1. amorphous Si3N4 with 4.3×10¹⁴ cm⁻² NH2 and 4.3×10¹⁴ cm⁻² NH, reaction N-H* + Hf(NMe2)4 → N-Hf(NMe2)3* + HNMe2 (Hf(NMe2)4 = tetrakis(dimethylamido)hafnium) at a full inhibitor layer of methanesulfonic acid (bound by MeSO3H + NH2* → CH3SO3* + NH3; 3.4 per nm²), less one molecule per cell,, surface cell area 1.16 nm²: r2SCAN+rVV10 (remark: one patch of a glass that a learned potential made; the slab has a lower form) Bader charge of the reacting Hf atom at the transition state 2.47 e
2. am-InGaZnO4, O atom (bonded to 2 In and 2 Ga at 1.84 to 2.33 Å), defect-free quenched configuration #6: HSE06 on r2SCAN geometries (remark: such values missed their lab check; a learned potential made the glass) NQCC C_Q for ¹⁷O -3.60 MHz
3. gaseous TaCl(OH)⁺, triplet, cation of: chloro(hydroxo)tantalum: B2GP-PLYP-D3(BJ)//ωB97X-D3(BJ) (remark: the singlet is spin-contaminated, so the true gap is probably about twice this) singlet energy relative to the triplet (without ZPE) 0.15 eV
4. aqueous acid etch step on an oxidized Zr nitride surface (cluster Zr(OH)3-NHZr(OH)3, Zr-N bond hydrolyzed with H3O⁺), reactants plus 3 explicit H2O, etchant conc. 1 M, hydrolysis route: ωB97M-V/SMD//B3LYP-D4 (remark: this method missed its lab check; no saddle was found, so a constrained structure stands in for it; includes the metal's uptake of water; the metal may hold too few waters; forms with a further bridge, which can be much lower, were left out) ΔG(separated reactants → TS) at 25 °C for Zr–N rupture -110.3 kJ mol⁻¹